DFT results

Calculations on polar Pca2₁ Hf0.5Zr0.5O2 containing Mg on 6.25% of cation sites together with compensating O-site vacancies on 3.12% of O sites ((001) layer under equibiaxial strain of 0%, one Hf15Zr15Mg2O62 special quasi-random cell, domain-wall-free switching through Pbcm with oxygen displaced across the cation layers) with r²SCAN+rVV10 yield a mean travel of the anions relative to the cations of 0.749 Å and an effective charge of an anion over its travel of -2.00 e.